Computed values

amorphous InGaZnO4, In atom (bonded to 5 O; to 6 O without the defect; 2.90 Å from the defect) at interstitial H (charge +1; as a hydroxyl; nearest metals Zn at 2.4 Å, In at 2.7 Å, In at 2.9 Å, Zn at 2.9 Å and In at 2.9 Å)
functional: HSE06 on r2SCAN geometries
remark: such values missed their lab check, which had only other elements; a learned potential made the glass; includes a lasting rearrangement of the glass
quadrupole coupling C_Q of ¹¹⁵In: 261 MHz